Crystal, Space group, Theory, Remark, ΔHf [eV per atom]
Hf4MoC2N3, I4mm, HSE06, doubtful: it includes the strain energy of another functional's geometry, -1.2